{"formula": "reactant adduct in the vapor-phase protolysis step Ti(OH)3Cl + H2O → Ti(OH)4 + HCl", "case": "singlet state", "xc": "r2SCAN-D4//ωB97X-D3(BJ)", "remark": "not checked against measurements", "relative enthalpy at 298 K (vs. separated reactants) [kJ/mol]": -39.6}
{"formula": "the product complex of the gas-phase oxygen transfer Ru(cymene) + N2O → RuO(cymene) + N2", "case": "triplet; cymene: p-cymene", "xc": "ωB97M-V//ωB97X-D3(BJ) (ωB97X-V for some structures)", "remark": "not checked against measurements", "relative enthalpy at 298 K (vs. separated reactants) [kJ/mol]": -301.8}
{"formula": "reactant complex of the gas-phase abstraction Sc(Me-amd)Cp2 + CH3 → Sc(CH3NC(CH2)NCH3)Cp2 + CH4", "case": "doublet; Me-amd: N,N'-dimethylacetamidinate", "xc": "PBE0-D3(BJ)//ωB97X-D3(BJ)", "remark": "not checked against measurements", "relative enthalpy at 298 K (vs. separated reactants) [kJ/mol]": -6.0}
{"formula": "reactant-side complex of the gas-phase abstraction Sc(N(CH3)2)3 + OH = Sc(CH3NCH2)(N(CH3)2)2 + H2O", "case": "S = 1/2", "xc": "PBE0-D3(BJ)//ωB97X-D3(BJ)", "remark": "not checked against measurements", "relative enthalpy at 298 K (vs. separated reactants) [kJ/mol]": -312.4}
{"formula": "reactant complex of the gas-phase protolysis Al(CH3CH(CH3)O)(CH3)2 + CH3OH → Al(CH3CH(CH3)O)(CH3O)(CH3) + CH4", "case": "singlet state", "xc": "ωB97M-V//ωB97X-D3(BJ)", "remark": "not checked against measurements", "relative enthalpy at 298 K (vs. separated reactants) [kJ/mol]": -83.6}
{"formula": "the reactant complex of the gas-phase ligand exchange MoBr4 + SiH(CH3)3 → MoHBr3 + SiBr(CH3)3", "case": "triplet", "xc": "PW6B95-D3(BJ)//ωB97X-D3(BJ)", "remark": "not checked against measurements", "relative enthalpy at 298 K (vs. separated reactants) [kJ/mol]": -41.7}
{"formula": "reactant adduct in the vapor-phase protolysis step TaF5 + PH3 → Ta(PH2)F4 + HF", "case": "singlet state", "xc": "PW6B95-D3(BJ)//ωB97X-D3(BJ)", "remark": "not checked against measurements", "relative enthalpy at 298 K (vs. separated reactants) [kJ/mol]": -56.7}
{"formula": "pre-reaction complex of the gas-phase insertion Nb(CH3)3Cl2 + SiF2 → Nb(SiClF2)(CH3)3Cl", "case": "singlet state", "xc": "r2SCAN-D4//ωB97X-D3(BJ)", "remark": "not checked against measurements", "relative enthalpy at 298 K (vs. separated reactants) [kJ/mol]": -21.7}